DFT results

gallium zinc oxide (amorphous, 2 Ga per 1 Zn), O atom (bonded to 2 Ga and 1 Zn; 3.45 Å from the defect) at an O vacancy (charge 0; the missing O was bonded to 2 Ga and 1 Zn; nearest metals Ga at 1.4 Å, Zn at 1.7 Å, Ga at 1.8 Å, Zn at 3.3 Å and Ga at 3.5 Å) by HSE06 on r2SCAN geometries (remark: such values missed their lab check; a learned potential made the glass) → ¹⁷O quadrupolar coupling constant C_Q 5.68 MHz
indium gallium oxide (amorphous, 1 In per 1 Ga), O atom (bonded to 2 In and 1 Ga; 3.65 Å from the defect) at interstitial H (charge -1; as a hydroxyl; nearest metals Ga at 2.3 Å, In at 2.6 Å, In at 2.7 Å, Ga at 2.7 Å and Ga at 2.7 Å) by DFT (r2SCAN) (remark: such values missed their lab check; a learned potential made the glass; metals trap two of the electrons, and in HSE06 such forms are almost never as stable as charge +1; includes a lasting rearrangement of the glass) → ¹⁷O quadrupolar coupling constant C_Q 3.49 MHz, η (EFG) 0.66
a-In–Ga–Zn–O with cation ratio In:Ga:Zn = 2:3:1, O atom (bonded to 3 In and 1 Ga; to 2 In and 1 Ga without the defect; 2.76 Å from the defect) at interstitial H (charge -1; as a hydroxyl; nearest metals Ga at 2.5 Å, In at 2.7 Å, In at 2.8 Å, In at 3.0 Å and Ga at 3.0 Å) by HSE06 on r2SCAN geometries (remark: such values missed their lab check; a learned potential made the glass; it may ionize in a larger cell; metals trap two of the electrons, and in HSE06 such forms are almost never as stable as charge +1) → ¹⁷O quadrupolar coupling constant C_Q -3.07 MHz
a-In–Ga–Zn–O with cation ratio In:Ga:Zn = 1:1:4, O atom (bonded to 4 Zn; 3.47 Å from the defect) at an O vacancy (charge 0; the missing O was bonded to 1 In and 2 Zn; nearest metals Zn at 1.6 Å, Zn at 1.7 Å, In at 1.8 Å, Zn at 2.8 Å and In at 3.0 Å) by HSE06 on r2SCAN geometries (remark: such values missed their lab check; a learned potential made the glass) → ¹⁷O quadrupolar coupling constant C_Q -0.97 MHz
amorphous In-Ga oxide (In:Ga = 1:5), O atom (bonded to 3 Ga; 2.68 Å from the defect) at an O vacancy (charge +2; the missing O was bonded to 3 Ga; nearest metals Ga at 1.8 Å, Ga at 1.9 Å, Ga at 3.3 Å, Ga at 3.5 Å and Ga at 3.6 Å) by DFT (r2SCAN) (remark: such values missed their lab check; a learned potential made the glass; includes a lasting rearrangement of the glass) → ¹⁷O quadrupolar coupling constant C_Q 6.15 MHz, η (EFG) 0.32
amorphous In-Zn oxide (In:Zn = 2:1), O atom (bonded to 3 In and 1 Zn at 2.01 to 2.26 Å), defect-free, quenched sample 4 by LAK on r2SCAN geometries (remark: such values missed their lab check; a learned potential made the glass) → ¹⁷O quadrupolar coupling constant C_Q 1.18 MHz
a-In–Ga–Zn–O with cation ratio In:Ga:Zn = 3:2:1, O atom (bonded to 2 Ga and 1 Zn; 3.90 Å from the defect) at an O vacancy (charge 0; the missing O was bonded to 3 In; nearest metals In at 1.7 Å, In at 2.0 Å, In at 2.3 Å, Ga at 3.0 Å and Ga at 3.5 Å) by HSE06 on r2SCAN geometries (remark: such values missed their lab check; a learned potential made the glass) → ¹⁷O quadrupolar coupling constant C_Q 5.19 MHz
gallium zinc oxide (amorphous, 1 Ga per 2 Zn), O atom (bonded to 4 Zn; 3.00 Å from the defect) at interstitial H (charge +1; as a hydroxyl; nearest metals Zn at 2.2 Å, Ga at 2.5 Å, Zn at 2.5 Å, Zn at 2.9 Å and Ga at 3.0 Å) by HSE06 on r2SCAN geometries (remark: such values missed their lab check; a learned potential made the glass) → ¹⁷O quadrupolar coupling constant C_Q -2.10 MHz